{"compound": "underdense amorphous InGaZnO4 of density 5.53 g/cm³", "system": "O atom (bonded to 3 Ga; 2.76 Å from the defect) at an O vacancy holding one H (charge -1; as H on metal; the missing O was bonded to 1 In and 2 Ga; nearest metals Ga at 1.6 Å, In at 2.3 Å, Ga at 2.6 Å, Zn at 3.5 Å and Ga at 3.5 Å)", "method": "HSE06 on r²SCAN geometries", "remark": "such values missed their lab check; a learned potential made the glass; metals trap two of the electrons, and in HSE06 such forms are almost never as stable as charge +1; includes a lasting rearrangement of the glass", "¹⁷O QCC (C_Q) [MHz]": 5.65}